First-principles data

Crystal & Space group & System & Method & E$_{vac}$ − E$_{F}$ [eV] \\
\hline
(1 0 0) tetragonal Ga$_{3}$As$_{2}$Bi surface & I$\bar{4}$m2 & 6.3 Å film & LDA & 4.70 \\
monoclinic ReMoSe$_{4}$ & Cm & 2D sheet, 1 layer & r2SCAN & 4.47 \\